Computed values

formula, symmetry, functional, remark, result, observed
ordered Mg0.5Cd0.5Te, P4/mmm, TM, doubtful, refractive index at a wavelength of 193 nm 1.263, -
NbTaSrBaO6, F-43m, DFT-r2SCAN, -, refractive index at a wavelength of 193 nm 2.514, -
Ca4SnTe5, I4/mmm, DFT-r2SCAN, -, refractive index at a wavelength of 193 nm 1.574; k at 193 nm 1.983, -
Al4Cu2CoPt, I4/mmm, DFT-PBEsol, doubtful: two programs disagree under PBEsol, refractive index at a wavelength of 193 nm 1.480, -
β-cristobalite-type GeO2, I-42d, DFT-PBEsol, doubtful: two programs disagree under PBEsol, refractive index at a wavelength of 193 nm 1.581; k at 193 nm 0.707, GeO2 (amorphous): refractive index 1.62
Lu4Te3O4, C2/m, B1WC, -, refractive index at a wavelength of 193 nm 2.364; k at 193 nm 1.548, -
Ga2Rh2ZrHfMg2, P-4m2, MS0, -, refractive index at a wavelength of 193 nm 1.202; k at 193 nm 2.119, -
Ga3AlRh4Li8, P-43m, DFT-PBEsol, doubtful: two programs disagree under PBEsol, refractive index at a wavelength of 193 nm 1.123, -